First-principles data

According to r2SCAN+rVV10 with HSE06 band edges, tetragonal ZrO₂(100) on a Ge(111) substrate, coincidence cell 2 has a valence offset (film less substrate) of -4.43 eV and a conduction offset (film less substrate) of 0.589 eV. When the interface of Ge with ZrO2 is measured, the valence band offset is 3.36 eV (Ge's edge is the higher, PLD film, XPS) and the conduction band offset is 1.76 eV (in size, XPS).

At the r2SCAN+rVV10 with HSE06 band edges level, SrHBr(001) on a tetragonal ZrO₂(001) substrate shows a valence offset (film less substrate) of 1.87 eV and a conduction offset (film less substrate) of 0.956 eV.

At the r2SCAN+rVV10 with HSE06 band edges level, P31c Si3N4(10-10) on Pnma LaGaO3(100) shows a valence offset (film less substrate) of 2.33 eV and a conduction offset (film less substrate) of 2.97 eV.

According to r2SCAN+rVV10 with HSE06 band edges, SrTiO₃(100) on a CaGeN₂(001) substrate has a valence offset (film less substrate) of -1.88 eV and a conduction offset (film less substrate) of -2.56 eV.

According to r2SCAN+rVV10 with HSE06 band edges, Fm-3m Ar(111) on P212121 BeO2H2(001) has a valence offset (film less substrate) of -2.31 eV and a conduction offset (film less substrate) of 0.494 eV.

At the r2SCAN+rVV10 with HSE06 band edges level, InP(110) on a SrIn₂P₂(101̄0) substrate shows a valence offset (film less substrate) of -1.45 eV and a conduction offset (film less substrate) of -1.08 eV.

At the r2SCAN+rVV10 with HSE06 band edges level, P42/mnm SnO2(101) on I41/amd HfSiO4(110) shows a valence offset (film less substrate) of 0.313 eV and a conduction offset (film less substrate) of -4.12 eV.

At the r2SCAN+rVV10 with HSE06 band edges level, Li₂Te(111) on a Li₂S(111) substrate shows a valence offset (film less substrate) of 0.811 eV and a conduction offset (film less substrate) of -0.594 eV.